Simulation summary

Formula, Symmetry, Functional, Result
Be3MgC2, P63mc, r2SCANh, calculated direct gap E_g^dir 2.95 eV; volumetric mass density 2.48 g/cc; formation energy ΔE_cp relative to the most competing phases 206 meV per atom
Er2Al3N5, Pca21, r²SCAN, formation enthalpy -1.75 eV per atom
CaVO3F, P4/nmm, r²SCAN, volumetric mass density 3.56 g/cc; formation energy ΔE_cp relative to the most competing phases 187 meV per atom; crystal binding energy relative to isolated atoms 5.68 eV per atom; electronic DOS g(E_F) 0.04 per eV per atom
FrRb2NaRu2O8, P-3m1, HSE06, calculated direct gap E_g^dir 2.62 eV